When a (111) slab of cubic Tl2ReCl6 (space group Fm-3m) (thickness t = 22.5 Å) is calculated with BLYP (remark: not the ground state), the largest spin moment on one atom is 2.099 μB. We ran PBEsol+D3(BJ) on the point defect V_S^{×} (site 1 of 2) in triclinic Sb6S2Se4Te3 (space group P1) (supercell size: 30 atoms, reference: pure elements) (remark: doubtful: it includes the strain energy of another functional's geometry) and found that its formation energy is 2.97 eV. When the point defect Cl_Se (site 4 of 5) in triclinic Mo4ReS5Se5 (space group P1) (1/10 substitution) is calculated with LDA (remark: doubtful: the cells may differ in a second way, such as a distortion that only some of them made, so their differences needn't come from the stated change), the density of states within about 0.4 eV of the Fermi level is 0.338 states/eV per atom, the net spin moment of the cell is 0.004 μB and the largest spin moment on one atom is 0.002 μB. We ran HSE06 on the (11-20) surface of Au2AgZn (space group R-3m) (13.1 Å film) (remark: doubtful: it includes the strain energy of another functional's geometry) and found that its surface energy is 0.89 J/m².